Relaxed structures from a DFT study of interstitial Na at the C core of the Frank partial of vacancy type in SiC (P63mc)

They can include metastable forms and reference structures, such as a clean host or a free molecule. Learned potentials proposed many of the starting structures, and made any amorphous part.

The defect in the dipole's cell (C360NaSi360, charge +1), relaxed in r2SCAN:
721
Lattice="15.9459 -19.0004 0.0069 16.0182 19.0004 0.1043 0 0 12.3107" pbc="T T T"
Si 17.695 -13.534 0.028
C 17.713 -11.619 0.036
Si 19.477 -8.418 0.046
Si 15.999 -5.932 0.04
Si 3.489 0.341 0.012
Si 9.404 1.157 0.042
C 3.541 2.277 0.022
C 5.342 4.96 0.049
Si 21.257 -10.851 0.055
C 21.256 -8.972 0.053
C 19.491 -6.535 0.055
Si 21.245 -5.856 0.062
C 16.053 -4.064 0.061
C 21.265 -3.993 0.075
Si 17.814 -3.437 0.076
C 17.896 -1.566 0.107
C 12.774 -1.533 0.064
Si 11.064 -0.9 0.111
Si 16.159 -0.941 0.098
Si 21.368 -0.913 0.125
C 11.16 0.905 0.099
C 16.134 0.925 0.123
Si 14.399 1.541 0.108
C 9.005 2.948 0.058
Si 5.332 3.029 0.067
C 14.29 3.403 0.096
C 19.487 3.418 0.12
Si 10.749 3.781 0.081
Si 21.243 3.982 0.123
Si 16.029 4.052 0.102
C 10.693 5.626 0.076
Si 7.096 5.787 0.061
C 21.27 5.843 0.091
C 16.007 5.926 0.09
Si 12.461 6.383 0.081
Si 17.767 6.566 0.09
C 7.121 7.684 0.057
C 12.471 8.258 0.073
Si 10.661 8.688 0.066
Si 19.54 1.548 0.178
C 21.275 0.915 0.27
C 7.421 -0.085 0.888
C 25.258 0.46 1.346
Si 8.027 -5.335 1.433
C 8.054 -3.383 1.397
C 16.752 -16.742 1.533
C 13.225 -14.044 1.52
Si 15.021 -13.487 1.542
C 9.731 -11.12 1.514
Si 13.288 -10.837 1.538
C 13.278 -8.949 1.543
C 7.953 -8.422 1.489
Si 11.532 -8.183 1.521
C 11.548 -6.308 1.52
C 6.186 -5.706 1.485
Si 9.961 -3.123 1.53
C 2.638 -2.889 1.485
Si 4.462 -2.27 1.471
Si 24.235 -1.104 1.53
Si 0.738 0.334 1.504
C 8.566 0.437 1.472
Si 27.177 0.526 1.494
C 18.597 -14.17 1.572
Si 20.375 -13.449 1.593
C 15.042 -11.572 1.555
C 20.39 -11.539 1.593
Si 18.598 -10.97 1.579
C 18.6 -9.078 1.581
C 23.929 -8.733 1.597
Si 16.835 -8.451 1.569
Si 22.123 -8.288 1.595
C 16.857 -6.565 1.579
C 22.127 -6.425 1.6
Si 13.364 -5.851 1.555
Si 18.622 -5.93 1.594
Si 23.874 -5.704 1.593
C 18.663 -4.06 1.612
C 13.426 -4.002 1.577
C 23.853 -3.885 1.588
Si 15.209 -3.425 1.6
Si 20.41 -3.4 1.62
Si 25.505 -2.975 1.587
C 29.11 -2.936 1.576
C 15.313 -1.562 1.634
C 10.247 -1.386 1.622
Si 13.585 -0.936 1.629
C 4.375 -0.308 1.561
C 30.864 -0.306 1.583
C 6.223 2.501 1.625
C 27.356 2.514 1.578
Si 2.623 2.91 1.556
Si 29.174 3.023 1.604
C 11.673 3.322 1.633
Si 8.012 3.358 1.608
C 16.891 3.435 1.645
Si 23.87 3.789 1.57
Si 13.41 3.988 1.634
C 8.01 5.255 1.605
C 23.927 5.634 1.584
C 13.369 5.84 1.623
C 18.636 5.927 1.634
Si 25.749 5.985 1.604
Si 9.771 6.115 1.612
Si 15.124 6.534 1.626
Si 20.41 6.497 1.627
C 9.795 7.993 1.606
Si 7.98 8.394 1.598
C 15.125 8.422 1.615
C 20.415 8.38 1.611
Si 23.994 8.689 1.6
Si 13.331 8.944 1.61
Si 18.653 9.066 1.611
C 13.324 10.842 1.598
C 18.643 10.968 1.599
Si 11.515 11.301 1.593
Si 22.212 11.369 1.6
Si 16.859 11.631 1.6
C 11.502 13.215 1.585
C 16.847 13.558 1.59
Si 13.221 14.087 1.582
Si 18.637 14.18 1.585
Si 14.965 16.756 1.579
C 20.505 -1.542 1.656
Si 18.748 -0.938 1.653
C 13.587 0.913 1.657
C 18.7 0.926 1.704
Si 11.855 1.504 1.652
Si 16.963 1.558 1.668
C 22.085 3.355 1.668
Si 18.637 4.05 1.654
Si 22.165 1.511 1.85
Si 6.051 0.571 1.891
Na 8.211 -1.262 2.847
Si 24.473 1.269 2.829
C 14.024 -16.693 3.041
Si 8.868 -7.919 3.029
C 8.869 -6.033 3.005
Si 5.268 -5.087 3.033
Si 7.091 -3.311 2.96
C 5.309 -3.042 3.017
Si 15.85 -16.09 3.07
C 15.901 -14.167 3.084
Si 17.696 -13.535 3.108
Si 12.376 -13.31 3.059
C 17.714 -11.62 3.115
C 12.385 -11.4 3.073
Si 15.94 -10.967 3.098
Si 21.257 -10.854 3.137
Si 10.642 -10.601 3.056
C 15.943 -9.074 3.103
C 21.256 -8.974 3.132
C 10.617 -8.716 3.058
Si 14.19 -8.38 3.087
Si 19.477 -8.419 3.124
Si 24.804 -8.032 3.136
C 14.216 -6.504 3.095
C 19.491 -6.536 3.133
C 24.808 -6.163 3.131
Si 15.999 -5.933 3.117
Si 21.245 -5.856 3.14
Si 10.706 -5.65 3.07
Si 26.528 -5.266 3.13
C 16.054 -4.064 3.137
C 10.766 -3.809 3.101
Si 12.593 -3.362 3.122
Si 23.001 -3.312 3.125
C 26.499 -3.339 3.125
Si 28.158 -2.335 3.11
C 23.165 -1.417 3.098
Si 11.044 -0.909 3.144
C 1.646 -0.316 3.052
C 28.05 -0.275 3.06
Si 3.443 0.328 3.088
Si 29.939 0.355 3.114
Si 9.198 1.105 3.149
C 3.537 2.276 3.105
Si 5.322 3.07 3.15
C 24.689 3.086 3.091
Si 26.535 3.314 3.122
C 5.338 4.977 3.144
C 26.595 5.233 3.143
Si 7.1 5.785 3.147
Si 23.069 6.31 3.132
C 7.122 7.682 3.139
C 23.074 8.183 3.138
Si 10.66 8.688 3.145
Si 21.319 8.93 3.149
C 10.668 10.567 3.134
C 21.304 10.824 3.141
C 15.979 10.981 3.142
Si 14.177 11.552 3.136
Si 19.526 11.55 3.143
C 14.152 13.493 3.124
C 19.499 13.477 3.134
Si 15.93 14.188 3.129
C 15.9 16.116 3.121
Si 17.714 16.758 3.132
C 21.265 -3.993 3.153
Si 17.814 -3.437 3.153
C 17.896 -1.566 3.185
C 12.755 -1.534 3.187
Si 16.159 -0.941 3.177
Si 21.368 -0.913 3.203
C 11.007 0.892 3.17
C 16.135 0.925 3.204
Si 14.401 1.541 3.19
C 8.971 2.928 3.166
C 14.29 3.403 3.175
C 19.487 3.418 3.198
Si 10.731 3.768 3.166
Si 21.242 3.982 3.201
Si 16.029 4.052 3.181
C 10.683 5.618 3.155
C 21.27 5.842 3.169
C 16.006 5.926 3.168
Si 12.456 6.379 3.159
Si 17.767 6.565 3.17
C 12.469 8.255 3.15
C 17.769 8.46 3.156
Si 15.992 9.075 3.153
C 21.275 0.915 3.348
Si 19.54 1.548 3.256
Si 6.142 0.418 4.379
C 25.259 0.459 4.423
C 8.054 -3.519 4.498
C 16.754 -16.743 4.615
C 13.225 -14.045 4.598
Si 15.021 -13.488 4.62
C 15.042 -11.573 4.632
C 9.731 -11.123 4.593
Si 13.289 -10.839 4.616
C 13.281 -8.952 4.622
Si 16.835 -8.452 4.647
C 7.953 -8.429 4.573
Si 11.535 -8.192 4.605
C 11.557 -6.321 4.61
Si 13.37 -5.858 4.635
C 6.178 -5.729 4.573
Si 8.027 -5.395 4.569
Si 9.887 -3.117 4.611
C 2.627 -2.898 4.563
Si 4.446 -2.288 4.585
Si 24.236 -1.104 4.607
C 4.392 -0.337 4.607
Si 0.747 0.333 4.593
Si 27.177 0.526 4.572
Si 2.626 2.906 4.64
Si 23.87 3.789 4.648
C 18.597 -14.173 4.653
Si 20.376 -13.454 4.686
C 20.39 -11.543 4.679
Si 18.599 -10.971 4.659
C 18.601 -9.079 4.659
C 23.93 -8.735 4.676
Si 22.124 -8.289 4.673
C 16.858 -6.566 4.657
C 22.127 -6.425 4.677
Si 18.622 -5.931 4.672
Si 23.874 -5.704 4.67
C 18.663 -4.06 4.69
C 13.437 -4.01 4.658
C 23.853 -3.885 4.665
Si 15.215 -3.427 4.679
Si 20.41 -3.4 4.698
Si 25.506 -2.975 4.665
C 29.111 -2.936 4.654
C 15.318 -1.563 4.715
C 20.506 -1.542 4.734
C 10.01 -1.259 4.712
Si 13.596 -0.933 4.711
Si 18.748 -0.938 4.731
C 30.868 -0.306 4.665
C 13.56 0.914 4.718
Si 11.815 1.489 4.71
Si 16.964 1.558 4.746
C 6.281 2.405 4.671
C 27.355 2.514 4.656
Si 29.174 3.022 4.683
Si 8.007 3.339 4.7
C 11.665 3.308 4.704
C 16.892 3.435 4.723
C 22.085 3.355 4.746
Si 13.404 3.982 4.71
Si 18.637 4.051 4.733
C 8.012 5.24 4.692
C 23.927 5.634 4.662
C 13.365 5.835 4.7
C 18.636 5.927 4.712
Si 25.749 5.983 4.682
Si 9.768 6.107 4.694
Si 15.121 6.532 4.704
Si 20.41 6.496 4.707
C 9.795 7.988 4.686
Si 7.981 8.391 4.679
C 15.123 8.42 4.694
C 20.416 8.379 4.693
Si 23.994 8.685 4.681
Si 13.33 8.941 4.689
Si 18.654 9.065 4.696
C 13.324 10.84 4.677
C 18.643 10.967 4.689
Si 11.515 11.3 4.672
Si 22.205 11.36 4.687
Si 16.858 11.63 4.681
C 11.503 13.214 4.663
C 16.844 13.555 4.672
Si 13.221 14.087 4.661
Si 18.633 14.175 4.683
Si 14.966 16.756 4.66
C 8.789 -0.205 4.827
C 18.7 0.926 4.783
Si 22.167 1.511 4.927
C 7.426 -0.749 5.094
Si 7.22 -2.502 5.91
Si 24.474 1.269 5.906
C 14.023 -16.693 6.119
Si 15.849 -16.09 6.148
Si 12.376 -13.311 6.137
Si 10.642 -10.603 6.137
C 10.618 -8.721 6.139
Si 8.871 -7.924 6.119
C 8.882 -6.048 6.101
Si 10.706 -5.635 6.141
Si 5.333 -4.948 6.11
C 5.375 -2.982 6.082
C 1.692 -0.312 6.131
C 28.049 -0.274 6.137
C 15.899 -14.167 6.162
Si 17.693 -13.537 6.185
C 17.712 -11.622 6.192
C 12.385 -11.401 6.151
Si 15.94 -10.967 6.176
Si 21.259 -10.854 6.215
C 15.944 -9.075 6.181
C 21.258 -8.974 6.21
Si 14.191 -8.38 6.166
Si 19.478 -8.42 6.202
Si 24.804 -8.032 6.213
C 14.219 -6.505 6.176
C 19.492 -6.536 6.21
C 24.809 -6.163 6.209
Si 16.001 -5.934 6.196
Si 21.246 -5.856 6.217
Si 26.528 -5.266 6.208
C 16.056 -4.066 6.217
C 21.265 -3.993 6.23
C 10.761 -3.774 6.153
Si 12.596 -3.369 6.192
Si 17.816 -3.437 6.232
Si 23.001 -3.312 6.202
C 26.499 -3.339 6.203
Si 28.158 -2.335 6.188
C 12.742 -1.541 6.241
C 23.166 -1.417 6.176
Si 11.042 -0.914 6.237
Si 3.531 0.334 6.166
Si 29.937 0.355 6.192
C 3.558 2.265 6.178
C 8.959 2.844 6.242
Si 5.362 2.971 6.215
C 24.689 3.086 6.169
Si 26.534 3.314 6.2
C 14.287 3.402 6.25
Si 10.723 3.738 6.242
C 5.354 4.922 6.213
C 26.595 5.233 6.221
C 10.678 5.597 6.233
Si 7.1 5.771 6.226
C 21.27 5.842 6.248
C 16.005 5.925 6.246
Si 23.069 6.311 6.212
Si 12.452 6.371 6.237
Si 17.766 6.565 6.249
C 7.121 7.673 6.218
C 12.467 8.25 6.228
C 23.074 8.183 6.22
C 17.767 8.459 6.237
Si 10.66 8.685 6.223
Si 21.32 8.934 6.232
Si 15.991 9.075 6.232
C 10.668 10.565 6.212
C 21.306 10.826 6.227
C 15.978 10.98 6.222
Si 14.178 11.551 6.215
Si 19.545 11.581 6.223
C 14.153 13.493 6.203
C 19.545 13.511 6.211
Si 15.931 14.19 6.209
C 15.903 16.119 6.201
Si 17.721 16.762 6.213
C 17.897 -1.565 6.264
Si 16.16 -0.94 6.255
Si 21.37 -0.913 6.28
C 11.047 0.884 6.259
C 16.125 0.926 6.276
Si 9.243 0.998 6.312
Si 14.385 1.542 6.26
Si 19.544 1.549 6.333
C 19.489 3.418 6.275
Si 21.244 3.982 6.279
Si 16.028 4.051 6.257
C 21.278 0.915 6.425
C 8.069 -3.423 7.479
C 25.258 0.46 7.501
C 6.189 -5.689 7.641
Si 8.013 -5.292 7.596
C 2.641 -2.886 7.639
Si 4.473 -2.273 7.639
Si 27.177 0.526 7.649
C 16.759 -16.743 7.687
C 18.598 -14.176 7.726
C 13.224 -14.044 7.676
Si 15.02 -13.487 7.698
Si 20.379 -13.468 7.746
C 15.04 -11.572 7.71
C 20.391 -11.552 7.748
C 9.729 -11.122 7.672
Si 18.6 -10.975 7.734
Si 13.287 -10.837 7.694
C 18.603 -9.081 7.736
C 13.278 -8.948 7.7
Si 16.837 -8.453 7.725
C 7.95 -8.422 7.655
Si 11.532 -8.181 7.682
C 16.86 -6.568 7.735
C 11.552 -6.303 7.685
Si 13.368 -5.855 7.713
Si 18.624 -5.931 7.749
Si 23.875 -5.704 7.748
C 13.432 -4.006 7.734
C 23.853 -3.885 7.743
Si 9.879 -3.08 7.679
Si 25.505 -2.975 7.743
C 29.111 -2.935 7.732
Si 24.235 -1.104 7.685
C 4.432 -0.32 7.725
C 30.871 -0.305 7.737
Si 0.751 0.333 7.658
C 27.355 2.514 7.733
Si 2.633 2.904 7.71
Si 23.87 3.789 7.726
C 23.927 5.634 7.741
Si 11.515 11.3 7.749
C 11.503 13.215 7.741
C 16.853 13.56 7.747
Si 13.221 14.088 7.739
Si 14.967 16.757 7.736
C 23.931 -8.735 7.752
Si 22.125 -8.289 7.75
C 22.128 -6.425 7.755
C 18.665 -4.061 7.767
Si 15.213 -3.427 7.756
Si 20.412 -3.4 7.775
C 15.309 -1.562 7.787
C 20.508 -1.542 7.811
C 10.055 -1.243 7.791
Si 13.585 -0.933 7.783
Si 18.752 -0.937 7.806
C 8.845 -0.215 7.831
C 13.568 0.913 7.8
Si 11.824 1.486 7.803
Si 16.967 1.559 7.817
C 6.294 2.388 7.776
Si 29.173 3.023 7.76
Si 8.017 3.317 7.781
C 11.666 3.303 7.781
C 16.894 3.436 7.798
C 22.085 3.355 7.824
Si 13.404 3.981 7.786
Si 18.639 4.051 7.809
C 8.017 5.224 7.766
C 13.364 5.833 7.778
C 18.637 5.927 7.79
Si 25.748 5.984 7.761
Si 9.768 6.099 7.77
Si 15.121 6.532 7.782
Si 20.411 6.499 7.785
C 9.795 7.982 7.762
Si 7.982 8.39 7.753
C 15.122 8.419 7.772
C 20.416 8.382 7.773
Si 23.992 8.693 7.762
Si 13.329 8.939 7.766
Si 18.656 9.074 7.772
C 13.323 10.839 7.754
C 18.649 10.978 7.762
Si 22.212 11.395 7.76
Si 16.864 11.635 7.758
Si 18.65 14.184 7.75
C 18.703 0.926 7.856
C 7.508 -0.746 8.032
Si 22.166 1.511 8.006
Si 6.126 0.47 8.191
Si 7.253 -2.565 8.916
Si 24.473 1.269 8.984
C 14.024 -16.693 9.195
Si 15.851 -16.09 9.222
C 15.9 -14.166 9.238
Si 12.375 -13.308 9.214
C 12.383 -11.398 9.229
Si 10.638 -10.595 9.212
C 10.61 -8.708 9.213
Si 14.191 -8.379 9.243
Si 8.864 -7.887 9.188
C 8.863 -5.993 9.159
Si 10.695 -5.61 9.216
Si 5.339 -4.939 9.177
C 10.754 -3.747 9.231
C 5.391 -2.965 9.151
C 1.661 -0.313 9.205
C 28.05 -0.274 9.214
Si 3.468 0.329 9.248
C 24.689 3.086 9.246
Si 17.695 -13.537 9.261
C 17.713 -11.621 9.268
Si 15.94 -10.967 9.253
Si 21.258 -10.855 9.287
C 15.944 -9.075 9.258
C 21.257 -8.974 9.286
Si 19.478 -8.419 9.279
Si 24.804 -8.032 9.29
C 14.22 -6.504 9.251
C 19.492 -6.536 9.288
C 24.808 -6.163 9.287
Si 16.002 -5.934 9.272
Si 21.246 -5.856 9.295
Si 26.528 -5.266 9.285
C 16.057 -4.066 9.292
C 21.265 -3.993 9.308
Si 12.591 -3.361 9.271
Si 17.817 -3.437 9.308
Si 23.001 -3.312 9.28
C 26.499 -3.338 9.28
Si 28.158 -2.334 9.265
C 17.901 -1.566 9.336
C 12.745 -1.535 9.321
C 23.165 -1.417 9.254
Si 11.045 -0.903 9.335
Si 16.166 -0.94 9.326
Si 29.94 0.355 9.267
C 11.034 0.892 9.35
C 16.142 0.925 9.347
Si 14.41 1.544 9.329
C 3.55 2.272 9.258
C 8.958 2.835 9.32
Si 5.349 3.025 9.304
Si 26.535 3.314 9.278
C 14.294 3.404 9.323
Si 10.726 3.733 9.32
Si 16.032 4.053 9.333
C 5.348 4.947 9.286
C 26.595 5.234 9.299
C 10.678 5.595 9.311
Si 7.101 5.781 9.294
C 21.27 5.843 9.325
C 16.008 5.927 9.322
Si 23.069 6.313 9.289
Si 12.453 6.37 9.315
Si 17.768 6.568 9.324
C 7.121 7.679 9.289
C 12.467 8.25 9.306
C 23.073 8.185 9.298
C 17.768 8.463 9.312
Si 10.66 8.686 9.299
Si 21.322 8.945 9.306
Si 15.992 9.077 9.308
C 10.668 10.566 9.288
C 21.311 10.84 9.3
C 15.98 10.982 9.297
Si 14.179 11.552 9.291
Si 19.549 11.589 9.298
C 14.155 13.494 9.28
C 19.55 13.519 9.288
Si 15.934 14.19 9.284
C 15.904 16.119 9.277
Si 17.722 16.76 9.285
Si 21.369 -0.913 9.358
Si 9.208 0.969 9.414
Si 19.54 1.548 9.41
C 19.487 3.418 9.353
Si 21.243 3.982 9.357
C 21.276 0.915 9.503
C 8.043 -3.341 10.579
Si 6.131 0.464 10.636
C 25.258 0.46 10.578
C 9.729 -11.118 10.748
C 7.95 -8.412 10.725
C 11.553 -6.309 10.748
C 6.187 -5.674 10.721
Si 8.001 -5.25 10.664
C 2.64 -2.888 10.715
Si 4.467 -2.269 10.712
Si 0.743 0.335 10.741
Si 27.177 0.526 10.726
C 16.754 -16.741 10.765
C 18.597 -14.171 10.803
C 13.225 -14.043 10.753
Si 15.021 -13.487 10.775
Si 20.375 -13.453 10.826
C 15.041 -11.571 10.787
C 20.39 -11.542 10.823
Si 18.598 -10.971 10.81
Si 13.288 -10.836 10.771
C 18.601 -9.079 10.814
C 13.279 -8.948 10.776
C 23.929 -8.734 10.829
Si 16.835 -8.451 10.802
Si 22.124 -8.289 10.827
Si 11.532 -8.182 10.752
C 16.858 -6.566 10.813
C 22.127 -6.425 10.832
Si 13.367 -5.853 10.786
Si 18.622 -5.93 10.827
Si 23.874 -5.704 10.826
C 18.663 -4.06 10.845
C 13.434 -4.006 10.807
C 23.853 -3.885 10.821
Si 15.215 -3.427 10.831
Si 9.871 -3.04 10.761
Si 25.505 -2.974 10.82
C 29.111 -2.935 10.809
Si 24.235 -1.104 10.763
C 4.382 -0.322 10.795
C 30.867 -0.305 10.816
C 27.356 2.514 10.81
Si 2.625 2.909 10.79
Si 29.174 3.023 10.837
Si 8.017 3.355 10.845
Si 23.87 3.79 10.803
C 8.01 5.251 10.833
C 23.927 5.634 10.817
Si 25.748 5.987 10.837
Si 9.77 6.11 10.844
C 9.795 7.99 10.837
Si 7.981 8.393 10.829
C 15.124 8.421 10.848
C 20.416 8.384 10.846
Si 23.993 8.698 10.835
Si 13.33 8.942 10.842
Si 18.656 9.075 10.847
C 13.324 10.841 10.83
C 18.649 10.979 10.837
Si 11.515 11.301 10.826
Si 22.214 11.404 10.834
Si 16.864 11.635 10.834
C 11.503 13.215 10.818
C 16.854 13.56 10.825
Si 13.221 14.088 10.815
Si 18.65 14.184 10.824
Si 14.966 16.757 10.813
Si 20.41 -3.4 10.853
C 15.326 -1.564 10.857
C 20.506 -1.542 10.889
C 10.036 -1.204 10.888
Si 13.608 -0.931 10.853
Si 18.748 -0.938 10.885
C 13.607 0.915 10.859
C 18.7 0.926 10.936
Si 11.879 1.497 10.861
Si 16.964 1.558 10.898
C 6.282 2.43 10.865
C 11.683 3.314 10.854
C 16.892 3.435 10.877
C 22.085 3.355 10.901
Si 13.414 3.987 10.861
Si 18.637 4.051 10.887
C 13.37 5.838 10.855
C 18.636 5.928 10.866
Si 15.124 6.534 10.858
Si 20.411 6.5 10.861
C 8.848 -0.102 11.02
Si 22.166 1.511 11.083
C 7.461 -0.541 11.709
Si 7.224 -2.519 12.067
Si 24.474 1.269 12.062
C 8.865 -5.996 12.218
C 5.38 -2.969 12.243
C 14.023 -16.693 12.272
Si 15.849 -16.089 12.301
C 15.9 -14.166 12.316
Si 12.375 -13.309 12.291
C 12.384 -11.398 12.306
Si 15.94 -10.966 12.331
Si 10.639 -10.595 12.288
C 15.943 -9.074 12.336
C 10.612 -8.707 12.288
Si 14.189 -8.378 12.32
Si 8.864 -7.896 12.257
C 14.216 -6.502 12.329
Si 10.705 -5.629 12.275
Si 5.331 -4.94 12.251
C 10.756 -3.786 12.278
Si 12.592 -3.355 12.341
Si 28.158 -2.335 12.342
C 23.165 -1.417 12.331
C 1.667 -0.31 12.284
C 28.048 -0.274 12.292
Si 29.936 0.355 12.345
C 24.689 3.086 12.324
Si 24.804 -8.031 12.368
C 24.808 -6.163 12.364
Si 26.528 -5.266 12.363
Si 23.001 -3.312 12.358
C 26.499 -3.339 12.358
Si 26.535 3.314 12.355
C 26.595 5.234 12.376
Si 23.069 6.313 12.365
C 23.074 8.186 12.371
C 17.767 8.46 12.386
Si 21.321 8.939 12.38
Si 15.992 9.077 12.384
C 10.668 10.568 12.366
C 21.31 10.836 12.372
C 15.979 10.982 12.373
Si 14.178 11.553 12.368
Si 19.546 11.584 12.374
C 14.153 13.494 12.356
C 19.547 13.516 12.368
Si 15.931 14.19 12.359
C 15.904 16.119 12.354
Si 17.722 16.765 12.362
